1. Fm-3m LiCl(100) on F-43m ZnS(100): r²SCAN+rVV10 with HSE06 band edges VBM of LiCl relative to ZnS -2.72 eV, CBM of LiCl relative to ZnS 1.77 eV
2. monolayer WS₂ stacked on monolayer MoS₂: r²SCAN+rVV10 interface binding energy 17.9 meV/Å^2, interlayer spacing 3.40 Å, interfacial dipole shift -0.0200 eV
3. P21/c GeS2(001) on Pnma BaH2(001): r²SCAN+rVV10 work of separation (WoS) 0.371 J m⁻², minimum interfacial distance 2.35 Å, interface dipole (ID) 1.12 eV
4. tetragonal TiAl(110)/monoclinic SrNb₂O₆(011) stack: r²SCAN+rVV10 minimum interfacial distance 1.92 Å, interface dipole (ID) 1.95 eV